Q: What does evGW0 give for BiAlS3 in Cm?
A: The calculated energy gap is 3.03 eV.